DFT results

a regular Si-N bond near the interface of nitrided SiO2 on the polar faces of 4H-SiC, 0.3 Å into the amorphous SiO2 from interface 1, the Si face, (0001), of 4H-SiC against nitrided SiO2, total charge 0, reaction: among the atoms of Si-N + HCl, a step that breaks Si-C and Cl-H and forms Si-Cl, Si-C and N-H / HISS (remark: one path at one site in one model; the reactants have a lower arrangement; not checked against measurements) / energy of the initial state relative to the neutral site alone and HCl in the gas 1.89 eV